According to PET-MAD-S 1.6 (machine-learned potential), SrPbF6 (space group R-3) has a single-crystal elastic constant C44 of 10.87 GPa, a polycrystalline Poisson's ratio ν (Hill average) of 0.317, a longitudinal wave velocity of the polycrystalline aggregate of 3.489 km/s, a polycrystalline transverse sound velocity of 1.806 km/s and a θ_D from the mean sound velocity of 252.3 K. At the PET-OMat-S (machine-learned potential) level, ScSbS (space group P4/nmm) shows a single-crystal elastic constant C44 of 6.85 GPa and a polycrystalline Poisson's ratio ν (Hill average) of 0.359. According to MACE-MPA-0 (machine-learned potential), InGa2B2Bi5 (space group R3m) has a single-crystal elastic constant C44 of 12.42 GPa, a polycrystalline Poisson's ratio ν (Hill average) of 0.356, a longitudinal wave velocity of the polycrystalline aggregate of 2.809 km/s, a polycrystalline transverse sound velocity of 1.327 km/s and a θ_D from the mean sound velocity of 146.0 K. According to PET-OMat-S (machine-learned potential), FePd2Ni5 (space group I4/mmm) has a single-crystal elastic constant C44 of 112.0 GPa, a polycrystalline Poisson's ratio ν (Hill average) of 0.308, a longitudinal wave velocity of the polycrystalline aggregate of 5.486 km/s, a polycrystalline transverse sound velocity of 2.889 km/s and a θ_D from the mean sound velocity of 418.9 K. According to EAM (force field), Co3CuAl3 (space group R3m) (remark: doubtful: it relaxed to a cell whose proportions differ from the given one's by over 8%) has a single-crystal elastic constant C44 of 35.48 GPa, a polycrystalline Poisson's ratio ν (Hill average) of 0.316, a longitudinal wave velocity of the polycrystalline aggregate of 4.930 km/s, a polycrystalline transverse sound velocity of 2.557 km/s and a θ_D from the mean sound velocity of 358.4 K. At the PBEsol level, CoMn2TiO6 (space group R3) (remark: doubtful: differences from other cells or methods may come from unequal k-meshes, smearings or other settings) shows a single-crystal elastic constant C44 of 21.36 GPa. At the PET-OMat-S (machine-learned potential) level, Ti2HfZrRh12 (space group I4/mmm) shows a single-crystal elastic constant C44 of 150.4 GPa, a polycrystalline Poisson's ratio ν (Hill average) of 0.277, a longitudinal wave velocity of the polycrystalline aggregate of 5.745 km/s, a polycrystalline transverse sound velocity of 3.189 km/s and a θ_D from the mean sound velocity of 430.5 K. At the MACE-MPA-0 (machine-learned potential) level, CdIn2GeP4 (space group I-42m) shows a single-crystal elastic constant C44 of 34.47 GPa, a polycrystalline Poisson's ratio ν (Hill average) of 0.330, a longitudinal wave velocity of the polycrystalline aggregate of 4.735 km/s, a polycrystalline transverse sound velocity of 2.387 km/s and a θ_D from the mean sound velocity of 272.9 K. According to PET-MAD-S 1.6 (machine-learned potential), MgNb2B6 (space group P6/mmm) has a single-crystal elastic constant C44 of 183.5 GPa, a polycrystalline Poisson's ratio ν (Hill average) of 0.138, a longitudinal wave velocity of the polycrystalline aggregate of 8.805 km/s, a polycrystalline transverse sound velocity of 5.707 km/s and a θ_D from the mean sound velocity of 889.9 K. At the MACE-MPA-0 (machine-learned potential) level, GdNiIn4Ge2 (space group R-3m) shows a single-crystal elastic constant C44 of 30.70 GPa, a polycrystalline Poisson's ratio ν (Hill average) of 0.291, a longitudinal wave velocity of the polycrystalline aggregate of 3.721 km/s, a polycrystalline transverse sound velocity of 2.021 km/s and a θ_D from the mean sound velocity of 236.1 K. At the PET-MAD-S 1.6 (machine-learned potential) level, Rb2GeH5F (space group I4mm) (at the lattice parameters of Rb2SiH5F) shows a single-crystal elastic constant C44 of 10.10 GPa, a polycrystalline Poisson's ratio ν (Hill average) of 0.302, a longitudinal wave velocity of the polycrystalline aggregate of 3.194 km/s, a polycrystalline transverse sound velocity of 1.702 km/s and a θ_D from the mean sound velocity of 227.7 K. According to MACE-MPA-0 (machine-learned potential), BeCdSnPbP4 (space group I-4) has a single-crystal elastic constant C44 of 35.91 GPa, a polycrystalline Poisson's ratio ν (Hill average) of 0.313, a longitudinal wave velocity of the polycrystalline aggregate of 4.526 km/s, a polycrystalline transverse sound velocity of 2.360 km/s and a θ_D from the mean sound velocity of 274.3 K. At the PET-OMat-S (machine-learned potential) level, CoWAs2 (space group P63/mmc) shows a single-crystal elastic constant C44 of 121.4 GPa, a polycrystalline Poisson's ratio ν (Hill average) of 0.315, a longitudinal wave velocity of the polycrystalline aggregate of 4.958 km/s, a polycrystalline transverse sound velocity of 2.578 km/s and a θ_D from the mean sound velocity of 347.1 K. According to PET-OMAD-S (machine-learned potential), TaNb6VC4 (space group P3m1) has a single-crystal elastic constant C44 of 33.07 GPa, a polycrystalline Poisson's ratio ν (Hill average) of 0.356, a longitudinal wave velocity of the polycrystalline aggregate of 5.674 km/s, a polycrystalline transverse sound velocity of 2.684 km/s and a θ_D from the mean sound velocity of 378.5 K. At the SevenNet-0 (machine-learned potential) level, TaB2 (space group P6/mmm) (at the lattice parameters of CrB2) shows a single-crystal elastic constant C44 of 153.0 GPa, a polycrystalline Poisson's ratio ν (Hill average) of 0.361, a longitudinal wave velocity of the polycrystalline aggregate of 7.023 km/s, a polycrystalline transverse sound velocity of 3.275 km/s and a θ_D from the mean sound velocity of 556.8 K. According to PET-OMat-S (machine-learned potential), Ti3NiRh2 (space group P4/mmm) has a single-crystal elastic constant C44 of 52.41 GPa, a polycrystalline Poisson's ratio ν (Hill average) of 0.383, a longitudinal wave velocity of the polycrystalline aggregate of 5.470 km/s, a polycrystalline transverse sound velocity of 2.381 km/s and a θ_D from the mean sound velocity of 328.3 K.